First-principles data

Crystal, System, Functional, Remark, Minimum Ti-Mo distance [Å], Ti solute Bader net charge [e], "Increase in normal expansion over the pure, solute-free grain boundary [Å]"
Ti solute at a symmetric Σ11 (332)/[1-10] tilt boundary in BCC Mo, "dopant on Mo site, 1.07 dopant atoms/nm²", r²SCAN, the solute's site lies off the boundary plane, 2.70, 1.22, 0.00